DFT results

## Tl₄Nb₂O₇ (P3̄m1)
r2SCAN + SOC results
valence-band spin splitting Δv: 0.00 meV
spin-splitting parameter α of the valence band: 0.00 eV Å
energy separation of the spin-split conduction bands: 0.00 meV
coefficient α of the linear-in-k spin splitting in the conduction band: 0.00 eV Å

## Rb2HgTeS (P21/m)
r2SCAN + SOC results
valence-band spin splitting Δv: 0.00 meV
spin-splitting parameter α of the valence band: 0.00 eV Å
energy separation of the spin-split conduction bands: 0.00 meV
coefficient α of the linear-in-k spin splitting in the conduction band: 0.00 eV Å